DFT results

| formula | space group | case | functional | remark | engineering shear strain at peak shear stress [%] |
|---|---|---|---|---|---|
| WSe2 | P6_3/mmc, No. 194 | 2H structure, (0001)[1-100] shear strain applied, other strain components free to relax | r2SCAN+rVV10 | not checked against measurements | 5.2 |
| RuSi | Pm-3m, No. 221 | fully relaxed (112)[11-1] shear deformation | PBEsol | not checked against measurements; in r2SCAN an instability sets in before the peak | 24.5 |
| TiSi2 | Cmcm, No. 63 | C49, axes ordered a < c < b, (010)[001] shear, other stress components relaxed | PBEsol | not checked against measurements | 18.5 |
| Pd2Al3 | P-3m1, No. 164 | Ni2Al3-type (D5₁₃), relaxed shear on (10-11) along [-12-10] | RPBE | not checked against measurements; the indices depend on the axes' setting, which may be turned 180° about c from the usual one; in r2SCAN an instability sets in before the peak | 24.5 |
| Co | P6_3/mmc, No. 194 | fully relaxed (11-22)[-1-123] shear deformation | PBEsol | not checked against measurements; the functionals may not fail in the same way | 14 |